Q: What does DFT-HSE06 give for Co_W in free-standing monolayer 2H-WSe2 (remark: a hybrid suits the metal reservoir poorly; not checked against measurements)?
A: The formation energy for charge state q = 0, with μ_Co from hexagonal close-packed Co and μ_W from body-centered cubic W is 3.48 eV.

Q: What does DFT-HSE06 give for Zr on Mo's site beside a vacancy of S in free-standing monolayer 2H-MoS2 (remark: not checked against measurements)?
A: The formation energy when neutral (from hcp Zr, bcc Mo and α-S) is 2.31 eV.

Q: What does DFT-HSE06 give for Sb_S in free-standing monolayer 2H-WS2 (remark: not checked against measurements)?
A: The E_f (q = 0) vs. solid Sb and α-S is 2.88 eV.

Q: What does rev-vdW-DF2 give for Pt_Mo in free-standing monolayer 2H-MoSe2 (remark: not checked against measurements)?
A: The E_form (neutral, vs. fcc Pt and bcc Mo) is 3.87 eV.

Task: estimate the r2SCAN+rVV10 result for NH on Te's site in free-standing monolayer 2H-MoTe2 (remark: not checked against measurements).
Answer: formation energy when neutral (from N2 gas, H2 gas and solid Te) -0.33 eV

Task: estimate the DFT-HSE06 result for Zr_Hf in free-standing monolayer 1T-HfS2 (remark: a lower bound, as the guest's own compounds aren't counted; not checked against measurements).
Answer: E_form (neutral, Hf-rich, hcp Zr reservoir) 0.03 eV and E_form (neutral, S-rich, hcp Zr reservoir) -5.29 eV

Task: estimate the rev-vdW-DF2 result for 1T-PtS2 (monolayer, free-standing), defect: Bi adatom (remark: depends on the cell's size; not checked against measurements).
Answer: charge-neutral formation energy relative to the elemental solid of Bi 1.61 eV

Task: estimate the r2SCAN+rVV10 result for Rh on Pt's site in free-standing monolayer 1T-PtSe2 (remark: a lower bound, as the guest's own compounds aren't counted; not checked against measurements).
Answer: defect formation energy in the neutral charge state, Pt-rich limit, bulk fcc Rh as the Rh reservoir 0.60 eV and defect formation energy in the neutral charge state, Se-rich limit, bulk fcc Rh as the Rh reservoir -0.46 eV

Q: What does DFT-HSE06 give for substitutional Te on the Se site in freestanding GaSe monolayer (remark: not checked against measurements)?
A: The E_f^0 referenced to solid tellurium and solid selenium is 0.58 eV.

Q: What does DFT-HSE06 give for Br_N defect in a freestanding h-BN monolayer (remark: a lower bound, as the guest's own compounds aren't counted; not checked against measurements)?
A: The neutral-state formation energy at B-rich chemical potentials, with solid bromine as the Br source is 2.62 eV and the neutral-state formation energy at N-rich chemical potentials, with solid bromine as the Br source is 5.29 eV.

Task: estimate the r2SCAN+rVV10 result for S_Se in free-standing monolayer 1T-SnSe2 (remark: not checked against measurements).
Answer: formation energy when neutral (from α-S and solid Se) -0.11 eV

Task: estimate the DFT-HSE06 result for Ge on In's site beside a vacancy of Se in free-standing monolayer InSe (remark: not checked against measurements).
Answer: formation energy when neutral (from diamond-structure Ge, solid In and solid Se) 3.61 eV

Q: What does r2SCAN+rVV10 give for CH on P's site in free-standing monolayer phosphorene (remark: not checked against measurements)?
A: The formation energy when neutral (from graphite, H2 gas and black P) is 0.53 eV and the formation energy when neutral (with P from the monolayer itself and the rest from the elements) is 0.63 eV.

Task: estimate the rev-vdW-DF2 result for 1T-HfSe2 (monolayer, free-standing), defect: Sb adatom (remark: its spin or shape changed in this method; not checked against measurements).
Answer: charge-neutral formation energy relative to the elemental solid of Sb 2.02 eV

Task: estimate the rev-vdW-DF2 result for CH on Te's site in free-standing monolayer GaTe (remark: a lower bound, as the guest's own compounds aren't counted; not checked against measurements).
Answer: neutral formation energy, Ga-rich, with C from graphite and H from H2 gas 1.76 eV and neutral formation energy, Te-rich, with C from graphite and H from H2 gas 2.33 eV

Q: What does DFT-HSE06 give for Hf_Zr in free-standing monolayer 1T-ZrS2 (remark: not checked against measurements)?
A: The formation energy when neutral (from hcp Hf and hcp Zr) is -0.02 eV.

Q: What does rev-vdW-DF2 give for W on S's site in free-standing monolayer WSSe (Janus 2H) (remark: not checked against measurements)?
A: The formation energy of the uncharged defect relative to body-centred cubic tungsten and alpha-sulfur is 6.79 eV.